First-principles data

[DFT (PBEsol)] Ag2Al2SeS3 (space group C2): volume per atom = 22 Å3/atom
[PET-OMAD-S+D3(BJ) (machine-learned potential)] MoSeTe (space group No. 186): volume per atom = 21 Å3/atom